Calculated properties

## CdHgZn2Se4 (space group Pm)
PBEsol+D3(BJ) results
hole effective mass mh* harmonically averaged over directions: 0.142 m₀

## Al3N4Ti (space group I4/mmm, no. 139)
DFT-r2SCAN results
cell length a: 4.106 Å
lattice constant c: 8.228 Å

## Ag2Ni3Pd3Sn4 (space group P2/m, no. 10), neutral vacancy on the Ag sublattice (V_Ag) (site 2 of 2), 24 atoms per supercell, pure elements as reference
PET-OMat-S (machine-learned potential) results
E_f: 0.37 eV

## HgISbTe (space group Cm, no. 8), Ga atom occupying a Hg lattice site (Ga_Hg), on 1 of 6 sublattice sites
r2SCAN-L results
remark: doubtful: it includes the strain energy of another functional's geometry
substitution energy: 0.42 eV